Computed values

Compound	System	Method	Remark	log10 of the uptake rate ratio of Cu(111) to SiOCH at 150 °C	log10 of the uptake rate ratio of Cu(111) to SiOCH at 250 °C	log10 of the uptake rate ratio of Cu(111) to SiOCH at 350 °C
bare Cu(111) versus methylated amorphous SiO2 (a model of SiOCH), with 2.8 Si-CH3 and 1.4 OH per nm²	initial uptake of bis(cyclopentadienyl)cobalt after the inhibitor acetic acid (100 Pa; a layer with a one-molecule gap in each cell wherever it stays, which leaves SiOCH with none), precursor at 10 Pa	transition-state theory on optB88-vdW//r2SCAN+rVV10 (no better than guessing on published processes)	r2SCAN+rVV10 missed its lab check on sticking probabilities; first steps on ideal surfaces, not a film's selectivity; one patch of a glass that a learned potential made; the slab may have a lower form; this approach missed its lab check on selectivity; uptake on Cu(111) is rough	-7.7	-7.3	-6.9